Simulation summary

* NO adsorbed on Si-terminated tetragonal WSi2(112): r2SCAN+rVV10//rev-vdW-DF2 (remark: the same calculation in rev-vdW-DF2 missed its lab check; the surface itself rearranges) adsorption energy (negative values indicate binding) -2.72 eV, E_f [NH3(g)/H2O(g)/H2(g) reference] 1.74 eV
* NH3 on (111)-oriented diamond with a single hydrogen atom bonded to every surface carbon, coverage 1.14 per nm², intact: RPA@PBEsol//r2SCAN+rVV10 (remark: not checked against measurements) E_ads (negative for stable adsorption) -0.07 eV
* atomic H on adsorbate-free rutile TiO2(110), coverage 0.87 per nm²: RPBE-D3//r2SCAN+rVV10 (remark: not checked against measurements; a self-trapped state could be lower; the gap nearly closes, so it's sensitive to the cell and method; depends on the slab's thickness) E_ads (negative for stable adsorption) -2.49 eV, energy of adsorption from half an isolated H2 molecule -0.21 eV
* AlMe3 adsorbed on α-cristobalite SiO2(101) with 4.9 Si-CH3 per nm², coverage 0.61 per nm², intact: CCSD(T)-corrected RPA+rSE//r2SCAN+rVV10 (remark: not checked against measurements; counts from the monomer, though the vapour can be largely dimers) E_ads (negative for stable adsorption) -0.37 eV
* adsorbed NH3 on a-Si2N2O with coverages of 1.7 nm⁻² NH2, 3.4 nm⁻² OH and 3.4 nm⁻² NH, coverage 0.85 per nm², intact: rev-vdW-DF2//r2SCAN+rVV10 (remark: not checked against measurements; one small patch, and a learned potential made the glass; the surface is metastable, as it has a lower form) E_ads (negative for stable adsorption) -0.73 eV
* NH3 on hydroxylated α-Al2O3(0001) with 15.3 bridging OH per nm², coverage 0.73 per nm², intact: RPA@PBEsol//r2SCAN+rVV10 (remark: not checked against measurements) E_ads (negative for stable adsorption) -0.34 eV
* NO* on the Si-terminated hexagonal MoSi2(10-11) surface: optB88-vdW//rev-vdW-DF2 (remark: the same calculation in rev-vdW-DF2 missed its lab check; some starts fell apart, so it may be short-lived) adsorption energy (negative values indicate binding) -2.54 eV, E_f [NH3(g)/H2O(g)/H2(g) reference] 1.55 eV
* C2H6 adsorbed on hydroxylated monoclinic ZrO2(-111), with 4.5 bridging OH per nm², coverage 0.75 per nm², intact: HSE06-D3//r2SCAN+rVV10 (remark: not checked against measurements) E_ads (negative for stable adsorption) -0.43 eV
* H2O adsorbed on β-Si3N4(0001) with 6.0 Cl and 6.0 NH per nm², coverage 0.67 per nm², intact: CCSD(T)-corrected RPA+rSE//r2SCAN+rVV10 (remark: not checked against measurements; at best metastable, as a reacted form is lower in r2SCAN+rVV10) E_ads (negative for stable adsorption) -0.14 eV
* SiCl4 on an initially clean (110) surface of InP, coverage 0.68 per nm², intact: RPBE-D3//r2SCAN+rVV10 (remark: the same calculation in r2SCAN+rVV10 missed its lab check; at best metastable, as a reacted form is lower in r2SCAN+rVV10) E_ads (negative for stable adsorption) -0.39 eV
* SiMe3(NMe2) adsorbed on Si(111), with one CH3 on each top Si atom, coverage 0.87 per nm², intact: HSE06-D3//r2SCAN+rVV10 (remark: not checked against measurements) E_ads (negative for stable adsorption) -0.45 eV
* RhI3 on Si-terminated MnP-type RhSi(011), axes b < a < c: RPBE//rev-vdW-DF2 (remark: the same calculation in rev-vdW-DF2 missed its lab check) adsorption energy (negative values indicate binding) -3.49 eV, formation energy relative to Rh(s), HI(g) and H2(g) -2.76 eV
* C2H4 on Si-terminated Mo5Si3(110): optB88-vdW//rev-vdW-DF2 (remark: the same calculation in rev-vdW-DF2 missed its lab check) adsorption energy (negative values indicate binding) -1.42 eV, ΔE_form (ref. CH4(g) and H2(g)) 0.89 eV
* atomic Cl adsorbed on Mo(110), with half a layer of O in threefold hollows (2×1), coverage 0.89 per nm²: RPBE (remark: not checked against measurements) E_ads (negative for stable adsorption) -3.22 eV, energy of adsorption from half an isolated Cl2 molecule -1.92 eV
* cyclo[CH(SiCl3)CHCHCHCH] adsorbed on Sc/Si-terminated ScSi(010) (axes c < a < b): RPBE//rev-vdW-DF2 (remark: the same calculation in rev-vdW-DF2 missed its lab check; some starts fell apart, so it may be short-lived) adsorption energy (negative values indicate binding) -0.27 eV, energy of formation from HCl(g), SiH4(g), CH4(g) and H2(g) 4.24 eV
* Rh(C2H4)2(acac) adsorbed on Rh(111) precovered with 15.9 Si per nm², 1.57 nm² cell, acac: acetylacetonate: rev-vdW-DF2 (remark: this method missed its lab check on clean surfaces) adsorption energy (negative values indicate binding) -1.00 eV
* C2H2 adsorbed on bare Ge(100), with buckled dimers (p(2×2)), coverage 0.78 per nm², intact: RPBE-D3//r2SCAN+rVV10 (remark: the same calculation in r2SCAN+rVV10 missed its lab check) E_ads (negative for stable adsorption) -1.46 eV
* AlMe3 adsorbed on amorphous Ta2O5 with 4.7 OH per nm², coverage 0.79 per nm², intact: HSE06-D3//r2SCAN+rVV10 (remark: not checked against measurements; one small patch, and a learned potential made the glass; counts from the monomer, though the vapour can be largely dimers; the surface is metastable, as it has a lower form) E_ads (negative for stable adsorption) -1.89 eV
* H2 adsorbed on Ir(111) precovered with 5.8 CO per nm², 1.03 nm² cell: rev-vdW-DF2 (remark: this method missed its lab check on clean surfaces) adsorption energy (negative values indicate binding) -0.08 eV, change in E_ads with respect to the pristine surface (positive = less strongly bound) -0.04 eV
* adsorbed H2 on Si/Ti-terminated Ti5Si3(0001): r2SCAN+rVV10//rev-vdW-DF2 (remark: the same calculation in rev-vdW-DF2 missed its lab check; run without spin, with rev-vdW-DF2's change with spin added; the program warned about an electronic state) adsorption energy (negative values indicate binding) -0.42 eV
* atomic Cl adsorbed on fluorinated bixbyite In2O3(111), with 10.1 F per nm², coverage 0.56 per nm²: ωB97M-V//r2SCAN+rVV10 (remark: not checked against measurements; distant slab atoms move, so it may depend on the cell's size; one of several forms of this termination) E_ads (negative for stable adsorption) -0.41 eV, energy of adsorption from half an isolated Cl2 molecule 0.84 eV
* Mo(NtBu)2(NMe2)2 adsorbed on TiN(111), with a full layer of NH in the places of the next N, coverage 0.68 per nm², intact: vdW-DF2 (remark: not checked against measurements; an idealized termination) E_ads (negative for stable adsorption) -0.84 eV
* AlCl2I adsorbed on the Al-terminated (110) surface of γ-TiAl: r2SCAN+rVV10//rev-vdW-DF2 (remark: the same calculation in rev-vdW-DF2 missed its lab check; some starts fell apart, so it may be short-lived; the slab's lower magnetic state isn't used) adsorption energy (negative values indicate binding) -2.23 eV, energy of formation from Al(s), HCl(g), HI(g) and H2(g) -5.25 eV
* HfI4 on unpassivated, bare Co(0001), coverage 1.19 per nm², intact: r2SCAN+rVV10 (remark: this method missed its lab check) E_ads (negative for stable adsorption) -4.35 eV